Relaxed structures from a DFT study of the etch step (*CH2)Si(CH3)3 + HF(g) + H2O(g) → *CH3 + H2O(g) + SiF(CH3)3(g) (HF breaking the last Si-C back bond, with H2O as the proton's relay) on α-cristobalite SiO2(101) with 4.9 single silanols per nm²

They can include metastable forms, forms that only their symmetry keeps from distorting, and reference structures, such as a clean host or a free molecule. Many lattices were held, and may come from another functional. Learned potentials proposed many of the starting structures, and made any amorphous part.

A slab (4 C, 1 F, 29 H, 64 O and 33 Si atoms), relaxed in r2SCAN+rVV10 with the first 40 atoms held:
131
Lattice="12.8567 0 0 -2.0524 12.6918 0 0 0 25" pbc="T T F"
H 7.08 2.814 6
H 3.353 5.987 6
H -0.375 9.16 6
H 8.755 12.333 6
H 1.73 0.184 6.474
H 10.859 3.357 6.474
H 7.132 6.53 6.474
H 3.405 9.703 6.474
O 5.86 1.102 7.332
O 2.133 4.275 7.332
O 11.262 7.448 7.332
O 7.535 10.621 7.332
Si 6.589 2.542 7.355
Si 2.862 5.715 7.355
Si -0.866 8.888 7.355
Si 8.264 12.061 7.355
Si 2.254 0.295 7.843
O 9.267 0.518 7.774
Si 11.383 3.467 7.843
O 5.539 3.691 7.774
Si 7.656 6.64 7.843
O 1.812 6.864 7.774
Si 3.929 9.813 7.843
O 10.941 10.037 7.774
O 0 2.816 7.898
O 9.129 5.989 7.898
O 5.402 9.162 7.898
O 1.675 12.335 7.898
Si 5.232 0.017 8.345
O 2.383 1.84 8.29
Si 1.505 3.19 8.345
O 11.512 5.013 8.29
Si 10.634 6.363 8.345
O 7.785 8.186 8.29
Si 6.907 9.536 8.345
O 4.058 11.358 8.29
O 7.806 2.577 8.414
O 4.078 5.75 8.414
O 0.351 8.923 8.414
O 9.481 12.096 8.414
Si 9.11 1.721 8.848
Si 5.378 4.892 8.847
O 10.409 2.679 8.865
O 6.68 5.846 8.867
Si 1.65 8.065 8.858
O 2.954 9.02 8.865
Si 10.776 11.237 8.853
O -0.773 12.19 8.867
O 5.246 0.626 9.849
O 1.51 3.862 9.804
O 10.688 7.021 9.812
O 6.917 10.163 9.832
O 5.195 4.282 10.339
O 10.535 10.669 10.343
O 8.941 1.158 10.352
O 1.462 7.5 10.361
O 0.133 2.156 11.246
Si 0.859 3.604 11.248
O 9.148 5.402 11.183
Si 9.978 6.794 11.232
Si 4.624 0.404 11.325
O 5.41 8.602 11.319
Si 6.263 9.981 11.294
O 1.769 11.693 11.344
O 8.969 8.01 11.534
O -0.194 4.778 11.596
O 5.341 11.258 11.629
O 3.621 1.635 11.664
Si 9.428 1.435 11.871
Si 5.679 4.552 11.855
Si 1.916 7.703 11.907
Si 11.052 10.849 11.869
O -0.339 10.204 12.012
O 10.884 0.803 12.153
O 9.57 3.013 12.191
O 7.146 3.941 12.167
O 5.784 6.125 12.161
O 3.388 7.084 12.156
O 2.063 3.691 12.321
Si 8.699 4.36 12.339
O 2.025 9.259 12.315
O -1.679 12.412 12.262
Si 12.449 1.125 12.387
O 11.112 6.773 12.385
Si 4.93 7.483 12.396
O 7.436 9.957 12.408
Si 1.166 10.628 12.416
O 5.776 0.412 12.466
Si -0.421 5.909 12.738
Si 8.748 9.077 12.735
Si 3.331 2.796 12.756
O 0.854 6.894 12.829
O 10.027 10.06 12.842
O 8.335 0.769 12.857
O 4.661 3.755 12.857
Si 5.108 12.314 12.852
O -0.163 1.814 13.842
O 8.943 5.036 13.804
O 5.168 8.016 13.909
O 1.141 11.243 13.908
H 5.766 2.969 14.141
H 9.86 5.01 14.122
O 8.408 8.276 14.113
H 0.753 1.799 14.165
O 2.885 2.209 14.193
O -0.799 5.186 14.15
H 8.745 7.375 14.206
H 6.088 8.08 14.2
H -0.395 4.33 14.336
H 5.043 10.413 14.32
H 1.854 11.778 14.276
H 8.293 11.95 14.254
H 7.041 2.144 14.447
C 5.045 11.499 14.492
H 3.433 1.56 14.676
O 6.198 2.425 14.827
H 4.084 11.715 14.971
H 5.349 1.346 15.164
H 8.319 10.451 15.2
C 8.095 11.518 15.238
F 4.643 0.651 15.373
H 8.707 1.626 15.707
Si 6.352 11.833 15.824
H 8.801 11.971 15.942
C 8.338 0.906 16.447
H 7.347 1.224 16.78
H 5.989 9.634 16.918
C 5.954 10.679 17.241
H 9.009 0.986 17.309
H 4.954 10.867 17.643
H 6.671 10.798 18.059

A slab (4 C, 1 F, 29 H, 64 O and 33 Si atoms), relaxed in r2SCAN+rVV10 with the first 40 atoms held:
131
Lattice="12.8567 0 0 -2.0524 12.6918 0 0 0 25" pbc="T T F"
H 7.08 2.814 6
H 3.353 5.987 6
H -0.375 9.16 6
H 8.755 12.333 6
H 1.73 0.184 6.474
H 10.859 3.357 6.474
H 7.132 6.53 6.474
H 3.405 9.703 6.474
O 5.86 1.102 7.332
O 2.133 4.275 7.332
O 11.262 7.448 7.332
O 7.535 10.621 7.332
Si 6.589 2.542 7.355
Si 2.862 5.715 7.355
Si -0.866 8.888 7.355
Si 8.264 12.061 7.355
Si 2.254 0.295 7.843
O 9.267 0.518 7.774
Si 11.383 3.467 7.843
O 5.539 3.691 7.774
Si 7.656 6.64 7.843
O 1.812 6.864 7.774
Si 3.929 9.813 7.843
O 10.941 10.037 7.774
O 0 2.816 7.898
O 9.129 5.989 7.898
O 5.402 9.162 7.898
O 1.675 12.335 7.898
Si 5.232 0.017 8.345
O 2.383 1.84 8.29
Si 1.505 3.19 8.345
O 11.512 5.013 8.29
Si 10.634 6.363 8.345
O 7.785 8.186 8.29
Si 6.907 9.536 8.345
O 4.058 11.358 8.29
O 7.806 2.577 8.414
O 4.078 5.75 8.414
O 0.351 8.923 8.414
O 9.481 12.096 8.414
Si 9.111 1.722 8.847
O 10.408 2.682 8.865
Si 5.378 4.89 8.855
O 6.678 5.85 8.863
Si 1.651 8.062 8.855
O 2.952 9.023 8.863
Si 10.779 11.238 8.852
O -0.773 12.191 8.865
O 5.204 0.636 9.838
O 1.524 3.886 9.791
O 10.657 7.016 9.819
O 6.913 10.187 9.825
O 5.214 4.29 10.349
O 1.477 7.46 10.343
O 10.557 10.665 10.344
O 8.96 1.144 10.351
O 0.169 2.183 11.225
Si 0.874 3.643 11.239
O 9.15 5.397 11.23
Si 4.577 0.476 11.319
Si 9.972 6.794 11.256
O 5.431 8.57 11.26
Si 6.247 9.966 11.272
O 1.747 11.761 11.438
O -0.202 4.806 11.564
O 8.97 8.019 11.579
O 5.251 11.194 11.629
O 3.598 1.712 11.651
Si 9.486 1.406 11.862
Si 5.678 4.539 11.883
Si 1.935 7.695 11.882
Si 11.084 10.868 11.865
O -0.32 10.203 12.041
O 10.954 0.814 12.136
O 9.558 2.979 12.203
O 7.145 3.921 12.186
O 5.816 6.122 12.17
O 3.408 7.085 12.16
O 2.053 9.261 12.223
O -1.615 12.432 12.231
O 2.055 3.762 12.327
O 5.825 0.544 12.366
Si 12.518 1.148 12.374
Si 8.695 4.333 12.37
O 11.123 6.794 12.393
Si 4.956 7.473 12.365
O 7.411 9.986 12.4
Si 1.194 10.616 12.461
Si -0.408 5.922 12.726
Si 8.745 9.131 12.735
Si 5.085 12.383 12.713
O 8.446 0.619 12.83
Si 3.314 2.85 12.789
O 0.87 6.908 12.819
O 10.014 10.123 12.836
O 4.633 3.804 12.873
O -0.075 1.826 13.827
O 8.95 4.991 13.839
O 5.238 8.084 13.851
O 1.34 11.032 13.994
H 0.86 1.862 14.111
O -0.764 5.191 14.139
H 6.169 8.059 14.123
O 2.844 2.213 14.184
H 9.865 4.954 14.156
O 8.382 8.399 14.151
H -0.338 4.345 14.324
H 8.823 7.562 14.343
H 5.658 10.84 14.346
H 3.821 11.186 14.263
C 4.84 11.562 14.417
H 1.635 11.919 14.377
H 6.593 2.405 14.457
H 3.411 1.468 14.596
H 4.966 12.554 14.912
F 4.271 0.408 15.025
H 5.62 1.397 15.116
O 6.54 1.745 15.158
H 3.805 8.756 15.66
H 2.486 9.905 15.967
H 6.777 9.639 16.149
C 3.457 9.55 16.325
Si 4.667 10.939 16.418
H 7.093 11.289 16.71
C 6.411 10.439 16.8
H 5.156 0.001 17.121
H 3.322 9.131 17.328
H 6.826 0.519 17.402
C 4.093 12.358 17.442
H 6.467 10.082 17.833
H 4.03 12.009 18.479

A slab (4 C, 1 F, 29 H, 64 O and 33 Si atoms), relaxed in r2SCAN+rVV10 with the first 40 atoms held:
131
Lattice="12.8567 0 0 -2.0524 12.6918 0 0 0 25" pbc="T T F"
H 7.08 2.814 6
H 3.353 5.987 6
H -0.375 9.16 6
H 8.755 12.333 6
H 1.73 0.184 6.474
H 10.859 3.357 6.474
H 7.132 6.53 6.474
H 3.405 9.703 6.474
O 5.86 1.102 7.332
O 2.133 4.275 7.332
O 11.262 7.448 7.332
O 7.535 10.621 7.332
Si 6.589 2.542 7.355
Si 2.862 5.715 7.355
Si -0.866 8.888 7.355
Si 8.264 12.061 7.355
Si 2.254 0.295 7.843
O 9.267 0.518 7.774
Si 11.383 3.467 7.843
O 5.539 3.691 7.774
Si 7.656 6.64 7.843
O 1.812 6.864 7.774
Si 3.929 9.813 7.843
O 10.941 10.037 7.774
O 0 2.816 7.898
O 9.129 5.989 7.898
O 5.402 9.162 7.898
O 1.675 12.335 7.898
Si 5.232 0.017 8.345
O 2.383 1.84 8.29
Si 1.505 3.19 8.345
O 11.512 5.013 8.29
Si 10.634 6.363 8.345
O 7.785 8.186 8.29
Si 6.907 9.536 8.345
O 4.058 11.358 8.29
O 7.806 2.577 8.414
O 4.078 5.75 8.414
O 0.351 8.923 8.414
O 9.481 12.096 8.414
Si 9.111 1.722 8.848
O 10.408 2.682 8.865
Si 5.378 4.89 8.855
O 6.678 5.85 8.864
Si 1.651 8.062 8.855
O 2.952 9.023 8.864
Si 10.779 11.238 8.852
O -0.773 12.191 8.865
O 5.205 0.636 9.838
O 1.524 3.885 9.792
O 10.658 7.015 9.819
O 6.913 10.187 9.825
O 5.214 4.291 10.35
O 1.478 7.461 10.344
O 10.556 10.666 10.344
O 8.962 1.143 10.351
O 0.172 2.181 11.227
Si 0.876 3.64 11.24
O 9.153 5.394 11.23
Si 4.58 0.474 11.319
Si 9.974 6.791 11.257
O 5.434 8.567 11.261
Si 6.248 9.964 11.273
O 1.751 11.758 11.436
O -0.2 4.803 11.567
O 8.971 8.016 11.58
O 5.252 11.19 11.633
O 3.599 1.708 11.654
Si 9.488 1.404 11.863
Si 5.679 4.538 11.883
Si 1.935 7.694 11.883
Si 11.086 10.867 11.864
O -0.319 10.202 12.037
O 10.956 0.812 12.138
O 9.559 2.976 12.205
O 7.146 3.92 12.184
O 5.817 6.121 12.175
O 3.409 7.084 12.161
O 2.055 9.259 12.226
O -1.613 12.431 12.234
O 2.058 3.76 12.327
O 5.827 0.541 12.366
Si 12.519 1.146 12.376
Si 8.696 4.331 12.37
O 11.125 6.791 12.394
Si 4.956 7.472 12.367
O 7.413 9.985 12.399
Si 1.195 10.615 12.46
Si -0.406 5.92 12.728
Si 8.747 9.128 12.735
Si 5.087 12.38 12.715
O 8.449 0.615 12.831
Si 3.317 2.847 12.79
O 0.871 6.907 12.82
O 10.017 10.119 12.834
O 4.636 3.801 12.873
O -0.074 1.825 13.829
O 8.949 4.988 13.84
O 5.237 8.085 13.854
O 1.335 11.035 13.992
H 0.862 1.861 14.112
O -0.762 5.189 14.141
H 6.169 8.063 14.124
O 2.847 2.214 14.187
H 9.864 4.951 14.157
O 8.383 8.398 14.152
H -0.34 4.34 14.323
H 8.822 7.561 14.344
H 3.82 11.191 14.268
H 6.594 2.412 14.444
H 5.653 10.831 14.355
C 4.841 11.56 14.421
H 1.635 11.921 14.374
H 3.413 1.468 14.597
H 4.975 12.548 14.917
F 4.276 0.407 15.021
H 5.624 1.401 15.103
O 6.543 1.751 15.144
H 3.76 8.781 15.652
H 2.452 9.937 15.981
H 6.717 9.581 16.205
C 3.423 9.57 16.327
Si 4.647 10.945 16.426
H 7.086 11.243 16.697
C 6.379 10.418 16.823
H 5.157 0.029 17.12
H 3.294 9.14 17.327
H 6.833 0.53 17.392
C 4.09 12.378 17.441
H 6.428 10.101 17.87
H 4.027 12.037 18.481

A slab (4 C, 1 F, 29 H, 64 O and 33 Si atoms), relaxed in r2SCAN+rVV10 with the first 40 atoms held:
131
Lattice="12.8567 0 0 -2.0524 12.6918 0 0 0 25" pbc="T T F"
H 7.08 2.814 6
H 3.353 5.987 6
H -0.375 9.16 6
H 8.755 12.333 6
H 1.73 0.184 6.474
H 10.859 3.357 6.474
H 7.132 6.53 6.474
H 3.405 9.703 6.474
O 5.86 1.102 7.332
O 2.133 4.275 7.332
O 11.262 7.448 7.332
O 7.535 10.621 7.332
Si 6.589 2.542 7.355
Si 2.862 5.715 7.355
Si -0.866 8.888 7.355
Si 8.264 12.061 7.355
Si 2.254 0.295 7.843
O 9.267 0.518 7.774
Si 11.383 3.467 7.843
O 5.539 3.691 7.774
Si 7.656 6.64 7.843
O 1.812 6.864 7.774
Si 3.929 9.813 7.843
O 10.941 10.037 7.774
O 0 2.816 7.898
O 9.129 5.989 7.898
O 5.402 9.162 7.898
O 1.675 12.335 7.898
Si 5.232 0.017 8.345
O 2.383 1.84 8.29
Si 1.505 3.19 8.345
O 11.512 5.013 8.29
Si 10.634 6.363 8.345
O 7.785 8.186 8.29
Si 6.907 9.536 8.345
O 4.058 11.358 8.29
O 7.806 2.577 8.414
O 4.078 5.75 8.414
O 0.351 8.923 8.414
O 9.481 12.096 8.414
Si 9.111 1.72 8.845
Si 5.379 4.893 8.849
Si 10.776 11.238 8.849
O 10.407 2.683 8.865
O 6.681 5.848 8.866
Si 1.65 8.064 8.855
O 2.953 9.021 8.867
O -0.772 12.188 8.868
O 1.534 3.855 9.811
O 10.658 7.007 9.825
O 6.907 10.174 9.828
O 5.24 0.619 9.851
O 8.959 1.12 10.332
O 5.204 4.295 10.342
O 10.531 10.663 10.337
O 1.456 7.483 10.351
O 0.14 2.15 11.224
Si 4.622 0.41 11.329
Si 0.874 3.592 11.251
O 9.164 5.395 11.258
Si 9.986 6.79 11.269
O 5.459 8.561 11.307
Si 6.251 9.975 11.287
O 1.778 11.692 11.382
O -0.179 4.769 11.591
O 8.989 8.01 11.605
O 5.265 11.203 11.63
O 3.61 1.634 11.656
Si 9.46 1.377 11.85
Si 5.693 4.538 11.865
Si 1.939 7.677 11.888
Si 11.074 10.848 11.85
O -0.33 10.166 11.978
O 10.926 0.762 12.129
O 7.154 3.899 12.142
O 3.412 7.055 12.11
O 9.586 2.96 12.153
O 5.818 6.108 12.198
O -1.612 12.41 12.231
O 2.048 9.235 12.29
Si 12.482 1.105 12.361
O 2.045 3.651 12.363
Si 8.705 4.292 12.353
O 11.144 6.773 12.4
Si 4.948 7.461 12.389
O 7.439 9.998 12.389
Si 1.17 10.588 12.406
O 5.784 0.449 12.461
Si -0.394 5.896 12.738
O 8.396 0.663 12.817
Si 3.358 2.796 12.76
O 4.654 3.765 12.841
O 0.888 6.873 12.829
Si 8.75 9.131 12.751
O 10.034 10.109 12.849
Si 5.098 12.311 12.823
O -0.122 1.78 13.825
O 8.923 4.87 13.866
O 5.112 8.033 13.897
O 1.117 11.137 13.924
H 0.798 1.759 14.133
O 2.97 2.173 14.208
H 6.352 2.531 14.204
H 9.847 4.892 14.16
O -0.759 5.166 14.152
H 6.015 8.17 14.213
O 8.388 8.424 14.174
H -0.353 4.306 14.316
H 1.8 11.708 14.295
H 8.832 7.598 14.392
C 5.011 11.531 14.476
H 3.599 1.571 14.634
H 4.189 10.814 14.56
H 5.943 10.991 14.667
H 7.422 3.195 15.043
O 6.738 2.516 15.089
H 4.898 12.305 15.236
F 4.512 0.318 15.483
H 1.843 0.026 16.829
H 0.606 11.156 16.939
Si 4.273 0.32 17.12
H 3.432 2.637 17.135
H 5.195 2.58 17.253
C 0.587 12.172 17.345
H 3.703 11.056 17.405
C 4.271 2.105 17.594
H 4.582 12.568 17.685
C 3.63 12.055 17.844
H 0.317 12.108 18.403
H 4.193 2.228 18.678
H 3.491 11.935 18.924

A slab (4 C, 1 F, 29 H, 64 O and 33 Si atoms), relaxed in r2SCAN+rVV10 with the first 40 atoms held:
131
Lattice="12.8567 0 0 -2.0524 12.6918 0 0 0 25" pbc="T T F"
H 7.08 2.814 6
H 3.353 5.987 6
H -0.375 9.16 6
H 8.755 12.333 6
H 1.73 0.184 6.474
H 10.859 3.357 6.474
H 7.132 6.53 6.474
H 3.405 9.703 6.474
O 5.86 1.102 7.332
O 2.133 4.275 7.332
O 11.262 7.448 7.332
O 7.535 10.621 7.332
Si 6.589 2.542 7.355
Si 2.862 5.715 7.355
Si -0.866 8.888 7.355
Si 8.264 12.061 7.355
Si 2.254 0.295 7.843
O 9.267 0.518 7.774
Si 11.383 3.467 7.843
O 5.539 3.691 7.774
Si 7.656 6.64 7.843
O 1.812 6.864 7.774
Si 3.929 9.813 7.843
O 10.941 10.037 7.774
O 0 2.816 7.898
O 9.129 5.989 7.898
O 5.402 9.162 7.898
O 1.675 12.335 7.898
Si 5.232 0.017 8.345
O 2.383 1.84 8.29
Si 1.505 3.19 8.345
O 11.512 5.013 8.29
Si 10.634 6.363 8.345
O 7.785 8.186 8.29
Si 6.907 9.536 8.345
O 4.058 11.358 8.29
O 7.806 2.577 8.414
O 4.078 5.75 8.414
O 0.351 8.923 8.414
O 9.481 12.096 8.414
Si 9.109 1.722 8.848
O 10.408 2.68 8.862
Si 5.378 4.889 8.853
O 6.678 5.849 8.867
Si 1.649 8.068 8.852
O 2.958 9.015 8.87
Si 10.776 11.238 8.852
O -0.773 12.188 8.867
O 5.281 0.641 9.829
O 1.546 3.836 9.821
O 10.671 7.009 9.822
O 6.893 10.161 9.836
O 8.942 1.149 10.344
O 5.185 4.292 10.343
O 10.533 10.67 10.343
O 1.436 7.518 10.363
O 0.121 2.143 11.225
O 9.19 5.357 11.219
O 1.774 11.669 11.244
Si 4.625 0.388 11.278
Si 0.893 3.566 11.265
Si 9.996 6.76 11.26
O 5.486 8.535 11.344
Si 6.263 9.963 11.308
O 3.587 1.597 11.569
O -0.13 4.773 11.601
O 8.989 7.97 11.604
O 5.261 11.167 11.674
Si 9.428 1.383 11.87
Si 5.666 4.489 11.878
Si 1.914 7.716 11.893
Si 11.064 10.85 11.863
O -0.322 10.205 11.989
O 10.896 0.761 12.126
O 7.149 3.902 12.117
O 3.382 7.082 12.12
O 9.562 2.955 12.233
O 5.765 6.063 12.234
O -1.649 12.41 12.265
O 5.762 0.426 12.42
Si 12.448 1.11 12.369
O 2.053 3.589 12.393
Si 8.691 4.306 12.355
O 11.162 6.751 12.388
Si 4.933 7.432 12.385
O 2.024 9.261 12.351
O 7.462 9.977 12.395
Si 1.187 10.654 12.365
Si 3.361 2.693 12.739
Si -0.38 5.884 12.75
O 8.367 0.642 12.818
O 4.628 3.7 12.838
Si 8.76 9.088 12.757
O 10.047 10.065 12.85
Si 5.057 12.297 12.849
O 0.893 6.895 12.866
O -0.175 1.813 13.823
O 8.895 5 13.819
O 1.307 11.434 13.778
O 5.046 7.978 13.925
O 3.008 1.927 14.133
H 3.288 1 14.195
H 0.728 1.753 14.171
H 9.784 4.926 14.193
O -0.701 5.159 14.171
O 8.395 8.357 14.166
H -0.391 4.251 14.285
H 8.733 7.463 14.302
H 5.935 8.117 14.281
C 4.897 11.618 14.533
H 6.788 2.224 14.556
H 1.422 10.897 14.596
H 3.907 11.159 14.645
H 2.036 7.249 14.722
H 5.637 10.817 14.666
H 3.494 7.782 14.893
H 9.548 0.763 15.249
O 2.619 7.73 15.327
H 5.346 1.757 15.46
C 6.437 1.823 15.512
H 2.118 9.044 15.651
Si 7.225 0.177 15.928
F 1.782 9.957 15.872
C 9.067 0.402 16.162
H 6.679 2.56 16.285
H 7.498 12.153 16.444
H 9.271 1.127 16.956
H 3.341 11.997 17.365
C 4.413 12.179 17.488
H 4.876 11.226 17.765
H 6.597 0.175 18.329

A slab (4 C, 1 F, 29 H, 64 O and 33 Si atoms), relaxed in r2SCAN+rVV10 with the first 40 atoms held:
131
Lattice="12.8567 0 0 -2.0524 12.6918 0 0 0 25" pbc="T T F"
H 7.08 2.814 6
H 3.353 5.987 6
H -0.375 9.16 6
H 8.755 12.333 6
H 1.73 0.184 6.474
H 10.859 3.357 6.474
H 7.132 6.53 6.474
H 3.405 9.703 6.474
O 5.86 1.102 7.332
O 2.133 4.275 7.332
O 11.262 7.448 7.332
O 7.535 10.621 7.332
Si 6.589 2.542 7.355
Si 2.862 5.715 7.355
Si -0.866 8.888 7.355
Si 8.264 12.061 7.355
Si 2.254 0.295 7.843
O 9.267 0.518 7.774
Si 11.383 3.467 7.843
O 5.539 3.691 7.774
Si 7.656 6.64 7.843
O 1.812 6.864 7.774
Si 3.929 9.813 7.843
O 10.941 10.037 7.774
O 0 2.816 7.898
O 9.129 5.989 7.898
O 5.402 9.162 7.898
O 1.675 12.335 7.898
Si 5.232 0.017 8.345
O 2.383 1.84 8.29
Si 1.505 3.19 8.345
O 11.512 5.013 8.29
Si 10.634 6.363 8.345
O 7.785 8.186 8.29
Si 6.907 9.536 8.345
O 4.058 11.358 8.29
O 7.806 2.577 8.414
O 4.078 5.75 8.414
O 0.351 8.923 8.414
O 9.481 12.096 8.414
Si 9.109 1.722 8.847
O 10.408 2.68 8.863
Si 5.378 4.889 8.852
O 6.678 5.849 8.867
Si 1.649 8.068 8.852
O 2.958 9.015 8.869
Si 10.776 11.238 8.852
O -0.773 12.188 8.867
O 5.279 0.641 9.829
O 1.546 3.832 9.824
O 10.67 7.008 9.823
O 6.896 10.161 9.835
O 8.94 1.149 10.342
O 5.184 4.289 10.341
O 10.533 10.67 10.345
O 1.441 7.513 10.362
O 0.121 2.139 11.232
O 9.194 5.356 11.224
Si 4.627 0.391 11.281
Si 0.894 3.562 11.269
Si 9.999 6.76 11.263
O 5.483 8.539 11.344
Si 6.266 9.964 11.306
O 1.778 11.67 11.252
O 3.589 1.599 11.576
O -0.13 4.768 11.605
O 8.99 7.969 11.608
O 5.267 11.171 11.669
Si 9.426 1.381 11.867
Si 5.67 4.488 11.874
Si 1.919 7.712 11.892
Si 11.066 10.847 11.864
O -0.319 10.204 11.988
O 10.893 0.755 12.121
O 7.152 3.898 12.109
O 3.388 7.081 12.125
O 9.566 2.952 12.233
O 5.775 6.063 12.223
O 2.027 9.257 12.345
O -1.651 12.406 12.27
O 5.767 0.433 12.421
Si 12.444 1.105 12.371
O 2.053 3.585 12.399
Si 8.692 4.302 12.356
O 11.166 6.752 12.389
Si 4.94 7.429 12.383
O 7.462 9.976 12.396
Si 1.191 10.65 12.367
Si 3.366 2.697 12.745
O 8.362 0.645 12.815
O 4.633 3.706 12.838
Si -0.377 5.882 12.751
Si 8.76 9.088 12.759
Si 5.056 12.294 12.848
O 0.899 6.89 12.864
O 10.05 10.06 12.851
O -0.188 1.805 13.829
O 8.89 4.986 13.825
O 1.313 11.418 13.785
O 5.071 7.966 13.925
O 3.03 1.942 14.147
H 3.32 1.021 14.224
H 0.711 1.739 14.185
H 9.774 4.906 14.208
O -0.696 5.161 14.175
O 8.39 8.353 14.166
H -0.384 4.254 14.291
H 8.748 7.469 14.31
H 5.967 8.068 14.277
H 5.059 10.485 14.455
C 4.891 11.568 14.52
H 8.106 12.247 14.499
H 1.404 10.865 14.596
H 2.06 7.194 14.708
H 3.85 11.685 14.848
H 3.504 7.758 14.892
H 8.106 1.941 15.123
O 2.626 7.689 15.316
H 7.97 10.774 15.469
C 7.803 11.856 15.474
H 2.069 8.989 15.637
F 1.683 9.879 15.857
Si 6.019 12.253 15.872
C 7.809 1.408 16.03
H 6.757 1.643 16.223
H 8.473 12.285 16.227
H 8.393 1.815 16.862
H 5.689 10.33 17.41
C 5.55 11.414 17.476
H 4.502 11.595 17.732
H 6.164 11.774 18.307

A slab (4 C, 1 F, 29 H, 64 O and 33 Si atoms), relaxed in r2SCAN+rVV10 with the first 40 atoms held:
131
Lattice="12.8567 0 0 -2.0524 12.6918 0 0 0 25" pbc="T T F"
H 7.08 2.814 6
H 3.353 5.987 6
H -0.375 9.16 6
H 8.755 12.333 6
H 1.73 0.184 6.474
H 10.859 3.357 6.474
H 7.132 6.53 6.474
H 3.405 9.703 6.474
O 5.86 1.102 7.332
O 2.133 4.275 7.332
O 11.262 7.448 7.332
O 7.535 10.621 7.332
Si 6.589 2.542 7.355
Si 2.862 5.715 7.355
Si -0.866 8.888 7.355
Si 8.264 12.061 7.355
Si 2.254 0.295 7.843
O 9.267 0.518 7.774
Si 11.383 3.467 7.843
O 5.539 3.691 7.774
Si 7.656 6.64 7.843
O 1.812 6.864 7.774
Si 3.929 9.813 7.843
O 10.941 10.037 7.774
O 0 2.816 7.898
O 9.129 5.989 7.898
O 5.402 9.162 7.898
O 1.675 12.335 7.898
Si 5.232 0.017 8.345
O 2.383 1.84 8.29
Si 1.505 3.19 8.345
O 11.512 5.013 8.29
Si 10.634 6.363 8.345
O 7.785 8.186 8.29
Si 6.907 9.536 8.345
O 4.058 11.358 8.29
O 7.806 2.577 8.414
O 4.078 5.75 8.414
O 0.351 8.923 8.414
O 9.481 12.096 8.414
Si 1.648 8.066 8.849
Si 9.109 1.721 8.851
O 10.408 2.681 8.863
Si 5.379 4.89 8.85
O 6.678 5.85 8.866
O 2.956 9.015 8.869
Si 10.777 11.238 8.853
O -0.773 12.189 8.866
O 5.239 0.632 9.843
O 1.538 3.858 9.807
O 10.672 7.02 9.817
O 6.918 10.164 9.83
O 5.198 4.289 10.341
O 1.436 7.485 10.346
O 10.543 10.667 10.345
O 8.951 1.151 10.351
O 0.147 2.146 11.22
Si 0.884 3.586 11.248
O 9.203 5.374 11.22
Si 4.623 0.412 11.323
Si 10.004 6.78 11.26
O 5.465 8.58 11.343
Si 6.274 9.988 11.295
O 1.764 11.698 11.327
O -0.164 4.772 11.584
O 8.995 7.987 11.605
O 5.296 11.221 11.617
O 3.615 1.635 11.666
Si 9.451 1.392 11.874
Si 5.698 4.522 11.864
Si 1.93 7.686 11.869
Si 11.08 10.851 11.863
O -0.314 10.191 11.997
O 10.921 0.773 12.125
O 7.17 3.917 12.119
O 3.402 7.053 12.091
O 9.585 2.968 12.219
O 5.818 6.104 12.177
O 2.045 9.233 12.3
O -1.628 12.412 12.255
O 5.794 0.442 12.437
Si 12.476 1.115 12.366
O 2.057 3.659 12.354
Si 8.714 4.317 12.353
O 11.173 6.776 12.386
Si 4.943 7.442 12.36
O 7.462 9.991 12.393
Si 1.198 10.619 12.397
Si -0.382 5.885 12.738
O 8.395 0.663 12.843
Si 3.362 2.797 12.768
O 4.652 3.777 12.849
Si 8.764 9.107 12.756
Si 5.093 12.308 12.829
O 0.915 6.867 12.852
O 10.051 10.082 12.852
O -0.137 1.818 13.818
O 8.927 4.999 13.821
O 5.041 7.954 13.912
O 1.337 11.282 13.856
H 0.772 1.778 14.155
O 2.932 2.196 14.213
H 9.827 4.946 14.173
O -0.711 5.164 14.16
O 8.39 8.384 14.167
H -0.377 4.267 14.291
H 8.765 7.511 14.335
H 5.925 8.119 14.27
H 4.133 10.776 14.419
C 4.978 11.477 14.453
H 1.444 10.698 14.638
H 5.888 10.867 14.554
H 3.562 1.651 14.704
H 2.066 7.077 14.659
H 3.518 7.616 14.867
H 5.529 1.642 15.038
O 2.645 7.519 15.298
H 8.482 1.617 15.443
H 4.504 0.256 15.534
H 2.136 8.814 15.672
C 5.344 0.9 15.823
F 1.803 9.722 15.919
Si 4.811 12.51 16.016
C 8.38 0.884 16.249
H 9.291 0.277 16.26
H 5.086 1.429 16.744
H 8.331 1.427 17.197
H 3.703 10.735 17.339
C 4.591 11.36 17.469
H 5.456 10.699 17.585
H 4.476 11.919 18.403
